First-principles data

We ran r²SCAN on Ga₄Mg₄NaK₂NH₂O₂F₂₄ (P1) and found that its formation enthalpy is -2.90 eV atom⁻¹. We ran r²SCAN on Be₈SiC₅ (P-4m2) and found that its formation enthalpy is -0.25 eV atom⁻¹. We ran HSE on Li3AlSiO4(CO3) (P21/m) and found that its formation enthalpy is -2.43 eV atom⁻¹. When Sn₂Al₃F₁₇ (Cm) is calculated with r²SCAN, the formation enthalpy is -3.26 eV atom⁻¹. We ran r²SCAN on V5Au2Ge (I4/mcm) and found that its formation enthalpy is -0.12 eV atom⁻¹. When Pb₂Os₅Na₃ (P-1) (treated as non-magnetic) is calculated with r²SCAN, the formation enthalpy is -0.05 eV atom⁻¹. We ran r2SCAN0 on Sm₂La₃Ca₁₁O₁₄ (P4mm) and found that its formation enthalpy is -2.95 eV atom⁻¹. When VSCl (Cc) is calculated with r2SCAN+rVV10, the formation enthalpy is -1.45 eV atom⁻¹. We ran r²SCAN on NbZrBaSe₅ (P1) and found that its formation enthalpy is -1.56 eV atom⁻¹. We ran r²SCAN on Mo₅N₄ (P3m1) and found that its formation enthalpy is -0.46 eV atom⁻¹. We ran r²SCAN on TaSiO₄ (P1) and found that its formation enthalpy is -2.91 eV atom⁻¹. When CoZn₂F₆ (C2) is calculated with r2SCAN+U, the formation enthalpy is -2.47 eV atom⁻¹.